Compound, Case, Method, Lowest Γ-point phonon frequency excluding acoustic modes (imaginary reported as negative) [cm-1], Tr(κ_L)/3 at room temperature [W/(m K)], κ_ph(300 K) perpendicular to the c axis [W/(m K)], Lattice thermal conductivity κ_L along c at room temperature [W/(m K)], "Isotopically pure lattice thermal conductivity κ_pure at room temperature, averaged over x, y and z [W/(m K)]"
NaCl-type strontium sulfide, "ε_[111] = +3.6%, uniaxial", PBEsol, 176.6, 10.48, 10.54, 10.36, 10.55